Computed values

Task: estimate the LDA result for neutral antisite Sn on the Sb sublattice (Sn_Sb) in a sheet of SbScSnTe4 (28-atom cell, from the pure elements).
Answer: energy of formation -0.29 eV

Task: estimate the PET-MAD-S 1.6 (machine-learned potential) result for the neutral Ti vacancy (V_Ti) in rock-salt CTi (Fm-3m, #225) (32-atom cell, Ti-rich).
Answer: energy of formation 8.94 eV

Q: What does PET-MAD-S 1.6 (machine-learned potential) give for the neutral Se vacancy (V_Se) (next to 3 Bi and 3 Sb) in a sheet of BiSbSe3 (35-atom cell, from the pure elements)?
A: The energy of formation is 1.98 eV.

Task: estimate the PBEsol result for neutral antisite In on the Ga sublattice (In_Ga) in GaInN4Y2 (R-3m, #166) (32-atom cell, from the pure elements).
Answer: energy of formation 0.36 eV